alpha-quartz silicon dioxide [#154], B_Si–C_Si pair, 0 charge state, S = 1/2, symmetry close to C1; HSE06; integrated spin density summed over all B sites: 0.00 electrons; integrated spin density summed over all C sites: 0.00 electrons; integrated spin density summed over all O sites: 1.00 electrons; integrated spin density summed over all Si sites: 0.00 electrons
4H-silicon carbide, point defect B_Si, 4H polytype, Si(h) site, q = 0, S = 1/2, symmetry ~Cs; HSE06; integrated spin density summed over all B sites: 0.03 electrons; integrated spin density summed over all C sites: 0.92 electrons; integrated spin density summed over all Si sites: 0.06 electrons
Si2N2O [Cmc21], B on Si's site next to interstitial H, charge -1, spin 1/2, about C1 symmetry; HSE06 (remark: this charge is never the stable one); integrated spin density summed over all B sites: 0.00 electrons; integrated spin density summed over all H sites: 0.85 electrons; integrated spin density summed over all N sites: 0.08 electrons; integrated spin density summed over all O sites: 0.06 electrons; integrated spin density summed over all Si sites: 0.00 electrons
beta-silicon nitride [#176], B_Si–V_N pair, -1 charge state, spin-1/2, at the N site with 3 Si neighbors at an average distance of 1.73 Å, near-Cs symmetry; r2SCAN on HSE06 geometries (remark: this charge is never the stable one); integrated spin density summed over all B sites: 0.01 electrons; integrated spin density summed over all N sites: 0.28 electrons; integrated spin density summed over all Si sites: 0.71 electrons